Simulation summary

Th2IrAs2 (P63/mmc, no. 194) by DFT-r2SCAN -> absorption of a small sphere in water (400 to 700 nm) 11 μm²/μm³, absorption of a small sphere in water (700 to 1350 nm) 5.8 μm²/μm³
BaYAlSe4 (P21/m, no. 11) by r²SCAN+rVV10 shifted to the HSE06 gap -> refractive index at long wavelengths 2.42, electronic permittivity 5.87, refractive index at 589 nm 2.57, birefringence at long wavelengths 0.063, birefringence at 589 nm 0.058, onset of direct absorption at 1 per μm 3.20 eV
Th2Os2Ge2C (C2/m) by DFT-r2SCAN -> calculated band gap with spin-orbit coupling 0.00 eV
Sr2Ag2BiP (P3m1, no. 156) by r²SCAN+rVV10 -> elastic constant (C11) 114 GPa, elastic constant (C12) 49.5 GPa, elastic constant (C13) 22.0 GPa, elastic constant (C33) 59.6 GPa, elastic constant (C44) 27.4 GPa, elastic constant (C14) 1.9 GPa
Pb3Se2At2 (C2/m) by r²SCAN+rVV10 -> electron effective mass 0.26 electron masses
CuCo2FeCr8S16 (R3m, no. 160) by DFT-r2SCAN -> mean Bader basin volume (Cu) 13.8 Å³, mean Bader basin volume (Co) 13.0 Å³, mean Bader basin volume (Fe) 12.4 Å³, mean Bader basin volume (Cr) 9.5 Å³, mean Bader basin volume (S) 22.3 Å³
PbZn(SeO4)2 (R-3, no. 148) by r²SCAN shifted to the HSE06 gap -> refractive index at long wavelengths 1.93, electronic permittivity 3.74, refractive index at 589 nm 1.97, birefringence at long wavelengths 0.054, birefringence at 589 nm 0.058, Abbe number 38
Rh2Pt6Sn (P42/mnm, no. 136) by DFT-r2SCAN -> nearest neighbours (Rh–Sn) 2.76 Å, nearest neighbours (Pt–Pt) 2.77 Å